compound, space group, case, method, result
Ir2CaO6(10-11) slab, P-31m, "O termination above O and Ir, from the bulk band edges", DFT (r2SCAN), VBM depth below vacuum 5.63 eV
PdMnTe2, R3m, -, r2SCAN+rVV10, layer thickness d (between outermost atomic centres) 3.97 Å; monolayer strain on release from the crystal -0.6 %; d_interlayer (bulk) 6.97 Å; minimum interlayer atom–atom distance 3.87 Å
wolframite-type ScNbO4, P2/c, Nb on Sc's site, hybrid DFT (HSE06), transition level ε(+2/+1) measured from the VBM 3.76 eV; transition level ε(+2/+1) measured down from the CBM 1.44 eV; transition level ε(+1/0) measured from the VBM 4.26 eV; transition level ε(+1/0) measured down from the CBM 0.95 eV; transition level ε(0/−1) measured from the VBM 4.71 eV; transition level ε(0/−1) measured down from the CBM 0.50 eV
Mn2YSiN, Cmcm, "neutral point defect V(Si), μ_Si at the Si-rich limit", DFT (r2SCAN), formation energy E_f 2.72 eV